Computed values

compound; case; functional; remark; result
F in place of one Al atom 4.0 Å below the Al-terminated Al3Ti(110) surface; -; r²SCAN+rVV10 on rescaled rev-vdW-DF2 geometries; the same calculation in rev-vdW-DF2 missed its lab check on pure metals; energy to replace one aluminum atom with fluorine, referred to gaseous HF less half a molecule of H₂ and to solid aluminum 1.68 eV
one germanium atom incorporated in gamma-phase TiAl at the aluminum lattice site 5.5 Å below the (110) surface terminated by aluminum; reference cell for Miller indices: 4 atoms; rev-vdW-DF2; this method missed its lab check on pure metals; substitution energy of Ge for Al relative to bulk Ge and bulk Al -0.28 eV